Calculated properties

At the HSE06 (relaxed in HSE06) level, the nitrogen-on-oxygen substitutional defect in InGaZnO<sub>4</sub> (amorphous) (O site, original bond lengths 1.91 Å (Zn) and 2.16, 2.16, 2.29 Å (In)) (remark: a learned potential made the glass; not checked against measurements, and a related check on crystals missed; the RPA puts such levels lower in energy; one site in one model) shows a (1+/1-) level's depth below the conduction band minimum of 1.19 eV.